Calculated properties

FeCoNi₂B₄ in Cm by LDA (VWN) (remark: doubtful: it includes the strain energy of another functional's geometry) → configurational energy relative to the ordered Pmm2 structure containing 60% unlike pairs -4.291 meV/atom